{"formula": "AgCuHgSnTe4", "sg": "No. 82", "xc": "r2SCAN+rVV10", "rms displacement of Sn along c at 298 K [Å]": 0.122, "square root of the mean-square displacement (MSD) of Sn along an axis normal to c at 298 K [Å]": 0.121, "rms displacement of Te along c at 298 K [Å]": 0.131, "square root of the mean-square displacement (MSD) of Te along an axis normal to c at 298 K [Å]": 0.130}